Computed values

| formula | system | functional | Rh–N distance (bond broken in the reaction) [Å] | MBO of the Rh–N bond that breaks in the reaction | Al–C distance (bond broken in the reaction) [Å] | MBO of the Al–C bond that breaks in the reaction | Rh–C distance (bond formed in the reaction) [Å] | MBO of the Rh–C bond that forms in the reaction |
|---|---|---|---|---|---|---|---|---|
| the transition state of the gas-phase ligand exchange Rh(Me-amd)(CO)2 + Al(CH3)3 → Rh(CH3)(CO)2 + Al(Me-amd)(CH3)2 | singlet path, step 1 of 2; Me-amd: N,N'-dimethylacetamidinate | ωB97X-D3(BJ) | 2.10 | 0.54 | 2.06 | 0.79 | 2.50 | 0.33 |